Computed values

MS2 predicts that P substituting for As (next to 3 Al and 1 In) in In2Al4As3Sb3 (P1) (1 in 6) (remark: doubtful: it includes the strain energy of another functional's geometry) has a substitution energy of -0.02 eV.
AM05 gives a Re dopant on an Ag site in L12 Pt₃Ag (1 out of 8) (remark: doubtful: it includes the strain energy of another functional's geometry) a substitution energy of -0.75 eV.
r2SCAN predicts that a Be dopant on an Ir site in rutile IrO₂ (1 out of 8) has a substitution energy of -2.24 eV.
r2SCAN gives an In dopant on a Ga site in ordered Fe₂Ga₀.₅Al₂.₅ (P4/mmm) (1 out of 4) (remark: doubtful) a substitution energy of -0.13 eV.
r2SCAN gives Pt substituting for Au (3-fold site) in Sr3Au4Al2 (C2/m) (1 in 12) a substitution energy of -0.66 eV.
MS-PBEl gives a N dopant on an O site in rock-salt CdO (1 out of 16) (remark: doubtful: it includes the strain energy of another functional's geometry) a substitution energy of 4.67 eV.
rMS-RPBEl predicts that a Pb dopant on a Ga site (4-fold site) in Y₂Pt₄Ga₃Si (C222) (1 out of 9) (remark: doubtful: it includes the strain energy of another functional's geometry) has a substitution energy of 2.39 eV.
PBEsol gives a Cd dopant on an Ag site in TiAg₂ (P6/mmm) (1 out of 18) a substitution energy of -0.24 eV.